DFT results

Compound  Symmetry  Case  Theory  Remark  Result
tetragonal GeO2  -  Mn(Ge) center, q = -1, S = 2, near-D2h (mmm) point group  hybrid DFT (HSE06)  -  net unpaired spin on all germanium atoms combined 0.04 electrons; net unpaired spin on all manganese atoms combined 3.73 electrons; net unpaired spin on all oxygen atoms combined 0.23 electrons
monoclinic ZrO2  P2_1/c  nearest-neighbor Ge(Zr)–Mg(Zr) pair, charge state -1, total spin 1/2, approximate point group C1  hybrid DFT (HSE06)  this charge is never the stable one  net unpaired spin on all germanium atoms combined -0.01 electrons; net unpaired spin on all magnesium atoms combined 0.00 electrons; net unpaired spin on all oxygen atoms combined 1.03 electrons; net unpaired spin on all zirconium atoms combined -0.03 electrons